Calculated properties

Task: estimate the DFT (r2SCAN) result for orthorhombic NaAgTe (Cmme, orthorhombic) (remark: doubtful: it relaxed to a cell whose proportions differ from the given one's by over 8%).
Answer: average volume per atom 33 Å³ per atom